Simulation summary

compound & symmetry & case & functional & remark & result \\
\hline
hexagonal Ti3Co2Al3 & P-62m, hexagonal & - & DFT (r2SCAN) & - & density of electronic states g(E) within roughly 0.2 eV on either side of the Fermi level 0.424 states/eV per atom; G_H 84.26 GPa; Hill-averaged Young's modulus 212.6 GPa; second-order elastic constant C11 266.0 GPa; second-order elastic constant C12 102.0 GPa; second-order elastic constant C13 93.01 GPa \\
γ′-TaCo3 & - & -3% uniaxial strain along [111] & vdW-DF2 & - & density of electronic states g(E) within roughly 0.2 eV on either side of the Fermi level 0.903 states/eV per atom; mean Fermi velocity ⟨v_F⟩ 2.700 10⁵ m/s \\
tetragonal Ca2Au4GaGe3 & P-4m2, tetragonal & - & AM05 & doubtful: the average over energy may be far from the value at the Fermi level itself, and can even change the other way & density of electronic states g(E) within roughly 0.2 eV on either side of the Fermi level 0.393 states/eV per atom \\
RuSn2 & Fm-3m & - & vdW-DF-C09 & - & density of electronic states g(E) within roughly 0.2 eV on either side of the Fermi level 0.832 states/eV per atom; mean Fermi velocity ⟨v_F⟩ 4.838 10⁵ m/s; G_H 26.80 GPa; Hill-averaged Young's modulus 74.49 GPa; second-order elastic constant C11 153.9 GPa; second-order elastic constant C12 91.96 GPa \\
Ti5Co & P4/mmm & - & optB88-vdW & - & density of electronic states g(E) within roughly 0.2 eV on either side of the Fermi level 1.217 states/eV per atom; spin polarization around the Fermi energy -2.30 %; highest spin moment of any atom 0.315 Bohr magnetons \\
MnCu4S5 & I-4 & - & DFT (LDA) & - & density of electronic states g(E) within roughly 0.2 eV on either side of the Fermi level 0.762 states/eV per atom; spin polarization around the Fermi energy 5.36 %; highest spin moment of any atom 2.936 Bohr magnetons \\
tetragonal Ba2Fe2OSe2F2 & I4/mmm, tetragonal & - & OFR2 & - & density of electronic states g(E) within roughly 0.2 eV on either side of the Fermi level 0.334 states/eV per atom; spin polarization around the Fermi energy -62.41 %; highest spin moment of any atom 3.470 Bohr magnetons \\
orthorhombic VGe2 (vanadium digermanide) & Fddd, orthorhombic & - & DFT (PBEsol) & - & density of electronic states g(E) within roughly 0.2 eV on either side of the Fermi level 0.738 states/eV per atom; G_H 87.21 GPa; Hill-averaged Young's modulus 218.0 GPa; VRH Poisson's ratio 0.250; longitudinal sound velocity v_l (polycrystalline) 5.876 km/s; polycrystalline shear wave velocity 3.394 km/s \\
monoclinic Hf2SnTe6 & C2/m, monoclinic & on the lattice of Hf2VTe6 & r2SCAN+D3(BJ) & - & density of electronic states g(E) within roughly 0.2 eV on either side of the Fermi level 0.308 states/eV per atom; G_H 16.84 GPa; Hill-averaged Young's modulus 43.74 GPa; VRH Poisson's ratio 0.298 \\
hexagonal Sc3CoAl & P63/mmc, hexagonal & - & DFT (PBEsol) & - & density of electronic states g(E) within roughly 0.2 eV on either side of the Fermi level 0.904 states/eV per atom \\
cubic ZrRuCoAl & F-43m, cubic & on the lattice of ZrRuCoGa & DFT (LDA) & - & density of electronic states g(E) within roughly 0.2 eV on either side of the Fermi level 0.166 states/eV per atom; mean Fermi velocity ⟨v_F⟩ 3.611 10⁵ m/s; highest spin moment of any atom 0.000 Bohr magnetons \\
trigonal Au4CuIn5 & P3m1, trigonal & - & optB88-vdW & - & density of electronic states g(E) within roughly 0.2 eV on either side of the Fermi level 0.333 states/eV per atom \\
rhombohedral TaS2 (tantalum disulphide) & R-3m, rhombohedral & -2% uniaxial strain along [0001] & rev-vdW-DF2 & - & density of electronic states g(E) within roughly 0.2 eV on either side of the Fermi level 0.510 states/eV per atom; strain energy E_s 1.583 meV/atom; tension-positive uniaxial stress -1.218 GPa \\
monoclinic HfMnAu6 & C2/m, monoclinic & - & DFT (LDA) & - & density of electronic states g(E) within roughly 0.2 eV on either side of the Fermi level 0.421 states/eV per atom; spin polarization around the Fermi energy -16.97 %; highest spin moment of any atom 4.160 Bohr magnetons \\
Cs2MoF6 & P-3m1 & - & WC+SOC & - & density of electronic states g(E) within roughly 0.2 eV on either side of the Fermi level 0.861 states/eV per atom; highest spin moment of any atom 1.206 Bohr magnetons \\
BaMn2Sn2 & I4/mmm & - & vdW-DF2 & - & density of electronic states g(E) within roughly 0.2 eV on either side of the Fermi level 0.368 states/eV per atom; highest spin moment of any atom 3.791 Bohr magnetons \\